Ru [No. 225] (under uniaxial tension along [111], all other stress components relaxed) was studied in r2SCAN, where its lowest vibrational frequency of a small supercell strained 2.5% in tension (rigid translations removed, imaginary shown as negative) equals 1.56 THz. Within r2SCAN, C [No. 227] (under uniaxial tension along [110], all other stress components relaxed) is found to have a lowest vibrational frequency of a small supercell strained 12.5% in tension (rigid translations removed, imaginary shown as negative) of 17.11 THz and a lowest vibrational frequency of a small supercell strained 17.5% in tension (rigid translations removed, imaginary shown as negative) of 13.88 THz.